DFT results

compound & symmetry & case & method & remark & result \\
\hline
trigonal In4Se3S & P3m1 & - & PBE+D3(BJ) & - & density 5.266 g/cm³; mean distance to the nearest neighbour 2.630 Å; lattice constant a 3.994 Å; lattice constant c 16.62 Å; mean distance from the In site to its 4 nearest neighbours 2.671 Å \\
rhombohedral Cu4SrAs2 & R-3m & biaxially strained by -1% in the (0001) plane & MS2 & - & density of states within about 0.2 eV of the Fermi level 0.256 states/eV per atom \\
hexagonal CdAg & P-6m2 & - & DFT-PBE & - & elastic constant C13 56.47 GPa; elastic constant C33 128.4 GPa; elastic constant C44 27.91 GPa; Poisson's ratio (Hill average) 0.362; longitudinal speed of sound in a polycrystal 3.263 km/s; transverse speed of sound in a polycrystal 1.516 km/s \\
orthorhombic HgPt3O6 & Cmmm & - & DFT-PBEsol & - & bulk modulus 217 GPa \\
TiMoS3Se & P3m1 & - & GFN1-xTB (tight binding) & doubtful: it relaxed to a cell whose proportions differ from the given one's by over 8% & volume 18.1 Å³/atom \\
trigonal Ge2SbBiTe5 & P3m1 & - & PET-MAD-S 1.6 (machine-learned potential) & doubtful: it includes the strain energy of another functional's geometry & energy of formation -0.13 eV/atom \\
orthorhombic Mg3SeTe2 & C222 & - & DFT-r2SCAN & - & mean electron mass 0.19 m_e \\
Na2TlAlCl6 & P4/mmm & - & PET-MAD-S 1.6 (machine-learned potential) & - & volume 30.1 Å³/atom \\